When the neutral Nᵢ defect in monoclinic Fe₆Co₄PdNi (P2/m) (24-atom cell) is calculated with DFT-r2SCAN, the N(E) within ~0.4 eV of EF is 0.643 states/eV per atom, the spin polarisation near the Fermi level is -54.92 %, the total magnetic moment per cell is 51.42 Bohr magnetons and the highest spin magnetic moment among all atomic sites is 3.098 Bohr magnetons.
We ran DFT-PBEsol on the neutral V_Pt defect in trigonal Mg₃Y₃IrPt₂ (P31m) (27-atom cell) and found that its N(E) within ~0.4 eV of EF is 0.696 states/eV per atom.